Computed values

Within GFN1-xTB (tight binding), Sn₂Ge₄SiC [Fmm2] is found to have a volume of 22.0 A^3/atom.
Zn₂ZrGe [P4/mmm] was studied in r2SCAN+SOC, where its volume equals 16.4 A^3/atom.
ZnHg₂MgCd₂S₆ [Cm] was studied in GAM, where its volume equals 25.5 A^3/atom.
Na3ClF2 [P-3m1] was studied in PET-MAD-S 1.6 (machine-learned potential), where its volume equals 15.1 A^3/atom.
Within r²SCAN, Sn₂GeSi₅ [P3m1] (+0.8% (0001) biaxial strain) is found to have a volume of 24.2 A^3/atom.
CaGeF₆ [Fm3̄m] (at a pressure of 4 GPa) was studied in LDA, where its volume equals 15.1 A^3/atom.
Ga₂LaSr [Amm2] was studied in PBEsol, where its volume equals 28.2 A^3/atom.
Mg2Ga2PN [Imma] was studied in PET-OMAD-S (machine-learned potential), where its volume equals 16.3 A^3/atom.
Zn₂Cu₂LaMg [P3̄m1] was studied in PBEsol, where its volume equals 18.1 A^3/atom.
Within r²SCAN, Pt₂Ge₂TeS [P2₁] is found to have a volume of 19.1 A^3/atom.
Within PET-OMat-S+D3(BJ) (machine-learned potential), GaAlIn₂SSe₃ [Cm] is found to have a volume of 25.9 A^3/atom.
Cu₄PdCa [F4̄3m] was studied in r²SCAN, where its volume equals 14.4 A^3/atom.